DFT results

Compound & Symmetry & Case & Functional & Remark & Result & experiment \\
\hline
Ga$_{15}$RuSi$_{16}$O$_{48}$ & Cm & (11$\bar{1}$) facet & r2SCAN & - & surface energy per unit area 1.2 J/m2 & - \\
C3S2 & Cmce & - & r2SCAN+rVV10 & - & magnetic moment 0.0 μB per atom & - \\
AgSeO3 & C2/m & - & r2SCAN+rVV10 & - & calculated electronic band gap 0.4 eV & - \\
Pr$_5$Ge$_3$O$_{13}$ & P6$_3$/m & - & HSE06 & 4f moments left out & magnetic moment 0.0 μB per atom & - \\
HfSi (hafnium monosilicide) & Cmcm & - & r2SCAN & - & formation energy from the elements -0.9 eV atom⁻¹ & HfSi (Pnma): formation enthalpy -142 kJ/mol (298 K) \\
Y$_5$HfN$_4$ & C2/m & - & r2SCAN & - & density ρ 6.52 g/cm3; decomposition energy ΔE$_d$ (compound minus competing phases) 101 meV atom⁻¹; E$_{coh}$ per atom 6.10 eV atom⁻¹; N(E$_F$) 0.33 per eV per atom & - \\
RbAu$_3$Se$_2$ & P$\bar{3}$m1 & - & G0W0 with spin-orbit coupling & - & calculated electronic band gap 2.0 eV & - \\
SrNi3 & R-3m & - & PBEsol & - & bulk modulus B$_0$ 105 GPa & - \\